{"formula": "Co₆Ga₅Al", "sg": "Cmmm, orthorhombic", "xc": "DFT-r2SCAN", "Co–Ga nearest-neighbor distance [Å]": 2.46, "Co–Al nearest-neighbor distance [Å]": 2.47}
{"formula": "Mn₃Co", "sg": "P4/mmm, tetragonal", "xc": "DFT-r2SCAN", "Mn–Co nearest-neighbor distance [Å]": 2.57, "nearest-neighbour Mn–Mn distance [Å]": 2.57}
{"formula": "YNi₁₁Si", "sg": "C2/m, monoclinic", "xc": "DFT-r2SCAN", "Ni–Si nearest-neighbor distance [Å]": 2.29, "nearest-neighbour Ni–Ni distance [Å]": 2.31, "Y–Ni nearest-neighbor distance [Å]": 2.89}
{"formula": "La3Ir2PtZn3", "sg": "P-62m", "xc": "DFT-r2SCAN", "Pt–Zn nearest-neighbor distance [Å]": 2.65, "Ir–Zn nearest-neighbor distance [Å]": 2.89, "La–Ir nearest-neighbor distance [Å]": 2.99}
{"formula": "NaLiGeBr₄", "sg": "Imma, orthorhombic", "xc": "r²SCAN+rVV10", "Li–Br nearest-neighbor distance [Å]": 2.49, "Ge–Br nearest-neighbor distance [Å]": 2.79, "Na–Br nearest-neighbor distance [Å]": 2.86}
{"formula": "Y₄AuTe₂S", "sg": "P2/m, monoclinic", "xc": "r²SCAN+rVV10", "Y–S nearest-neighbor distance [Å]": 2.83, "Y–Au nearest-neighbor distance [Å]": 2.85, "Y–Te nearest-neighbor distance [Å]": 3.10}
{"formula": "antiperovskite Co₃PdN", "xc": "DFT-r2SCAN", "Co–N nearest-neighbor distance [Å]": 1.90, "Co–Pd nearest-neighbor distance [Å]": 2.68}
{"formula": "Hf6IrGa2", "sg": "P-62m", "xc": "DFT-r2SCAN", "Hf–Ir nearest-neighbor distance [Å]": 2.65, "Hf–Ga nearest-neighbor distance [Å]": 2.92}